[r²SCAN+rVV10] bare AlN(000-1)-2×2 surface with Al adatoms, reaction SiH4(g) → SiH3* + H* (dissociative adsorption; SiH3 goes to the Al adatom and H to the N rest atom) at an adatom and the nearest rest atom (bare Al and bare N), 1.00 nm² cell: length of the newly formed Si-Al bond in the product = 2.44 angstrom, length of the newly formed H-N bond in the product = 1.02 angstrom